DFT results

r²SCAN+rVV10 predicts that the reaction C5H9O2* → C4H9* + CO2 at a full inhibitor layer of pivalic acid (bound by tBuCOOH → C5H9O2* + ½ H2; 3.8 per nm²) on bare Ru(0001) (1.57 nm² cell) (remark: this method missed its lab check on layers' densities and losses; other bonds change too) has an energy of reaction to the adsorbed products of 1.02 eV, a reaction energy ΔE, products fully separated of 1.28 eV and a by-product desorption energy of 0.26 eV.

optB88-vdW//r²SCAN+rVV10 predicts that the reaction N-H* + SiMe2Cl2 → N-SiMe2Cl* + HCl (SiMe2Cl2 = dichlorodimethylsilane) on NH2/NH-terminated amorphous Si3N4 (4.3 NH2/nm², 4.3 NH/nm²) (A = 1.16 nm² per cell) (remark: not checked against measurements; its edge-sharing tetrahedra may be unusually reactive; one patch of a glass that a learned potential made; other bonds change too; the slab has a lower form) has a ΔEr for non-interacting reactants going to non-interacting products of -0.33 eV.

RPBE//rev-vdW-DF2 predicts that the reaction SiH4* → SiH3* + H* on Mo(110) (remark: not checked against measurements) has a ΔEr (each adsorbed species calculated separately) of -0.36 eV.

optB88-vdW//r²SCAN+rVV10 gives the reaction MoOF4 → MoOF3* + F* on bare W(110) (1.13 nm² cell) (remark: not checked against measurements; other bonds change too) an adsorbed-product state energy with respect to the isolated reactants of -4.30 eV.

HSE06-D3(BJ)//r²SCAN+rVV10 predicts that the etch step (*Si)Si(OH)3 + H2O(g) + NH3(g) → *SiH + NH3(g) + Si(OH)4(g) (H2O breaking the last Si-Si back bond, with NH3 as the proton's relay; once the site has reacted with 2 H2O) on H-covered Si(111) with one adatom bound to each topmost Si (simulation cell of 1.15 nm²) (remark: not checked against measurements; may include the relief of strain in an etched pit) has a ΣE(isolated products) − ΣE(isolated reactants) of -1.22 eV, a ΔE (separated reactants → adsorbed products) of -1.85 eV and an E_des (both gaseous products together) of 0.63 eV.

r²SCAN+rVV10 predicts that the reaction O-H* + Ti(NMe2)4 → O-Ti(NMe2)3* + HNMe2 (Ti(NMe2)4 = tetrakis(dimethylamido)titanium) at a full inhibitor layer of aniline (bound by aniline + OH* → C6H6N* + H2O; 2.7 per nm²) on amorphous TiO2 with 4.1 OH/nm² (A = 1.46 nm² per cell) (remark: not checked against measurements; a surface atom is drawn up, over an unknown barrier; one patch of a glass that a learned potential made) has an adsorbed-product state energy with respect to the isolated reactants of -1.65 eV and a ΔEr for non-interacting reactants going to non-interacting products of -0.39 eV.

r²SCAN+rVV10 gives the reaction SiH2Cl2 → SiH2Cl* + Cl* (dissociative adsorption) on adsorbate-free Rh(111) (A = 0.99 nm² per surface cell) (remark: not checked against measurements; other bonds change too; r2SCAN+rVV10's magnetism here may be an artefact) a ΔE_rxn from the separated reactants to the product of -3.16 eV.

RPBE//rev-vdW-DF2 predicts that the reaction Ni(CH3CH(CH2)NC(CH3)NCH(CH3)CH3)* → Ni* + CH3CH(CH2)NC(CH3)NCH(CH3)CH3* on Al/Ni-terminated NiAl(110) (remark: this method puts whole depositions too far uphill) has a ΔEr (each adsorbed species calculated separately) of 0.34 eV.

RPBE//rev-vdW-DF2 predicts that the CCHCHCHCHC* + O* → CCHCHCHCC* + OH* step on the (111) surface of Ir (remark: not checked against measurements) has a ΔEr (each adsorbed species calculated separately) of 0.32 eV.

rev-vdW-DF2//r²SCAN+rVV10 predicts that the etch step HBr(g) → Br (on 1 Hf) + H (on 1 O) (HBr splitting its H-Br bond, starting over Hf and O) on hydroxylated monoclinic HfO2 (001) slab, 7.6 bridging OH per nm² (surface area of 1.06 nm² per cell) (remark: not checked against measurements) has a ΔE from the separated reactants to the product of -1.39 eV.

optB88-vdW//rev-vdW-DF2 gives the reaction Si2H6* + Cl* → SiH3SiH2* + HCl* on Si-terminated hexagonal MoSi2(10-11) (remark: not checked against measurements; a bond is so stretched that an adsorbate may be little more than its pieces) a ΔEr (each adsorbed species calculated separately) of 0.61 eV.

rev-vdW-DF2 gives RhCl(PF3)2(ads) → RhCl(PF3)(ads) + PF3(ads) on RhSi(011) with Si termination, MnP structure type, axes b < a < c (remark: this method puts whole depositions too far uphill) a ΔEr (each adsorbed species calculated separately) of 0.13 eV.

RPBE//rev-vdW-DF2 gives the Langmuir–Hinshelwood step cyclo[C(O)CH2CHCHCHCH2CH2CH](a) + O(a) → cyclo[C(O)CH2CHCHCHCHCH2CH](a) + OH(a) over Cu(111) (remark: not checked against measurements) a ΔEr (each adsorbed species calculated separately) of -0.22 eV.

ωB97M-V//r²SCAN+rVV10 predicts that the reaction O-H* + AsH3 → O-AsH2* + H2 on amorphous SiO2 with 4.1 OH/nm² (A = 1.45 nm² per cell) (remark: not checked against measurements; one patch of a glass that a learned potential made; the slab has a lower form) has an adsorbed-product state energy with respect to the isolated reactants of 0.19 eV, a ΔEr for non-interacting reactants going to non-interacting products of 0.28 eV and a by-product desorption energy of 0.09 eV.

optB88-vdW//rev-vdW-DF2 gives CH3O* dissociation into HCHO* + H* on ScSi(010) (Sc/Si termination, c < a < b setting) (remark: not checked against measurements) a ΔEr (each adsorbed species calculated separately) of 0.48 eV.

r²SCAN+rVV10 predicts that the reaction O-H* + HfCpCl3 → O-HfCl3* + CpH (HfCpCl3 = trichloro(cyclopentadienyl)hafnium) on amorphous Al2O3 with 7.2 OH per nm² (1.11 nm² cell) (remark: not checked against measurements; one patch of a glass that a learned potential made; other bonds change too; the slab has a lower form) has an adsorbed-product state energy with respect to the isolated reactants of -1.05 eV, a ΔEr for non-interacting reactants going to non-interacting products of -0.59 eV and a by-product desorption energy of 0.47 eV.